Simulation summary

ordered Hf0.75Zr0.25O2 (P-42m, tetragonal), Zr-site Y (YZr), 1 in 4; DFT-LDA (remark: doubtful); net spin moment of the cell: 0.002 μB; largest spin moment on one atom: 0.000 μB
GaAl2N3 (Cmc21, orthorhombic), N-site C (CN) (next to 2 Al and 2 Ga), 1 in 18; PBEsol+D3(BJ) (remark: doubtful: it includes the strain energy of another functional's geometry); substitution energy: 4.7 eV
Fe5Co2PtNi2 (P4mm); vdW-DF2 (remark: doubtful: it includes the strain energy of another functional's geometry); formation energy: 0.0 eV/atom
SrGa2Al2 (C2/m, monoclinic), (0 1 0) slab, 4.4 Å film; DFT (PBEsol) (remark: doubtful); density of states within about 0.2 eV of the Fermi level: 0.661 states/eV per atom
ZrPt3Se8, 2D slab; HSE06@PBE; ionization potential: 5.8 eV
LiGaO2 (Pna21), (100) surface, 10.8 Å film; DFT-LDA; ionization potential: 6.0 eV
TiNbO4 (I-4m2, tetragonal), (1 0 0) slab, 7.8 Å film; DFT (PBEsol); mean distance to the nearest neighbour: 1.877 Å; distance between the film's outermost nuclei: 6.196 Å; shortest distance between two atoms: 1.781 Å
HfSeTe, Te-site Cl (ClTe) in a sheet, 1 in 12; DFT (PBEsol); lattice constant a: 3.776 Å; height between the outermost atoms: 3.416 Å; mean distance from the doped site to its 3 nearest neighbours: 2.655 Å; change in area per atom: -1.019 %